Q: What does PET-MAD-S 1.6+D3(BJ) (machine-learned potential) give for In₅PAs₃Sb (Imm2, #44)?
A: The G_Hill is 24.21 GPa, the Young's modulus (Voigt–Reuss–Hill average) is 63.53 GPa, the Poisson's ratio νH in the Hill approximation is 0.312, the empirically predicted hardness HV is 3.656 GPa, the polycrystalline P-wave velocity is 4.005 km s⁻¹ and the speed of sound (shear waves, polycrystal) is 2.095 km s⁻¹.

Task: estimate the PET-OMat-S (machine-learned potential) result for GaAlB₂As₃P (Pm, #6).
Answer: G_Hill 59.83 GPa, Young's modulus (Voigt–Reuss–Hill average) 146.7 GPa, maximum zone-centre vibrational frequency of the computational cell 665.6 cm^-1, energy relative to the composition-weighted average of GaAlB₂P₄ and GaAlB₂As₄ in their Pm forms -31.09 meV per atom, Poisson's ratio νH in the Hill approximation 0.226 and empirically predicted hardness HV 9.034 GPa

Task: estimate the MACE-MPA-0 (machine-learned potential) result for Ba₂Sr₂AsSbCl₂ (P2/m, #10).
Answer: G_Hill 13.22 GPa, Young's modulus (Voigt–Reuss–Hill average) 33.37 GPa, Poisson's ratio νH in the Hill approximation 0.262, polycrystalline P-wave velocity 3.198 km s⁻¹, speed of sound (shear waves, polycrystal) 1.816 km s⁻¹ and elastic-constant Debye temperature TD 180.2 K

Task: estimate the BEEF-vdW result for SrS₃ (P4̄2₁m, #113).
Answer: G_Hill 19.94 GPa, Young's modulus (Voigt–Reuss–Hill average) 50.26 GPa, c11 63.95 GPa, c12 39.64 GPa, c13 13.60 GPa and c33 59.03 GPa

Q: What does PET-OMat-S (machine-learned potential) give for SrCa₃Ag₆Ga₂ (R3m, #160)?
A: The G_Hill is 20.61 GPa, the Young's modulus (Voigt–Reuss–Hill average) is 54.28 GPa, the c11 is 85.84 GPa, the c12 is 37.09 GPa, the c13 is 30.05 GPa and the c33 is 79.19 GPa.

Task: estimate the PET-OMAD-S (machine-learned potential) result for GaVO4 (Cmcm).
Answer: G_Hill 57.62 GPa, Young's modulus (Voigt–Reuss–Hill average) 144.7 GPa, maximum zone-centre vibrational frequency of the computational cell 941.8 cm^-1, Poisson's ratio νH in the Hill approximation 0.256, polycrystalline P-wave velocity 6.288 km s⁻¹ and speed of sound (shear waves, polycrystal) 3.600 km s⁻¹

Task: estimate the SevenNet-0 (machine-learned potential) result for Na₆AgAuO₂ (P6̄m2, #187).
Answer: G_Hill 6.61 GPa, Young's modulus (Voigt–Reuss–Hill average) 17.47 GPa, c11 23.61 GPa, c12 7.86 GPa, c13 9.51 GPa and c33 58.09 GPa

Q: What does PET-OMAD-S (machine-learned potential) give for LiLuRuH₆ (F4̄3m, #216)?
A: The G_Hill is 37.74 GPa, the Young's modulus (Voigt–Reuss–Hill average) is 96.45 GPa, the c11 is 116.6 GPa, the c12 is 50.22 GPa, the c44 is 41.13 GPa and the Poisson's ratio νH in the Hill approximation is 0.278.

Q: What does PET-OMat-S (machine-learned potential) give for NbTiSi (Fmmm, #69)?
A: The G_Hill is 88.33 GPa, the Young's modulus (Voigt–Reuss–Hill average) is 223.7 GPa, the Poisson's ratio νH in the Hill approximation is 0.266, the polycrystalline P-wave velocity is 6.912 km s⁻¹, the speed of sound (shear waves, polycrystal) is 3.902 km s⁻¹ and the elastic-constant Debye temperature TD is 511.6 K.

Q: What does PET-OMAD-S (machine-learned potential) give for ordered Cd₀.₈Mg₀.₂Te (I4̄m2, #119)?
A: The G_Hill is 12.38 GPa, the Young's modulus (Voigt–Reuss–Hill average) is 33.59 GPa, the c11 is 59.60 GPa, the c12 is 23.70 GPa, the c13 is 34.17 GPa and the c33 is 48.70 GPa.

Task: estimate the EAM (force field) result for TaTi₂Mo₉ (Immm, #71).
Answer: G_Hill 103.6 GPa, Young's modulus (Voigt–Reuss–Hill average) 269.2 GPa, maximum zone-centre vibrational frequency of the computational cell 290.1 cm^-1, energy relative to the composition-weighted average of TaMo₃ and TiMo₃ in their Fm3̄m forms -7.674 meV per atom, Poisson's ratio νH in the Hill approximation 0.299 and polycrystalline P-wave velocity 6.067 km s⁻¹

Q: What does PET-OMAD-S (machine-learned potential) give for MoMn₂Si (Fm3̄m, #225)?
A: The G_Hill is 110.4 GPa, the Young's modulus (Voigt–Reuss–Hill average) is 290.9 GPa, the c11 is 409.6 GPa, the c12 is 192.5 GPa, the c44 is 111.7 GPa and the Poisson's ratio νH in the Hill approximation is 0.317.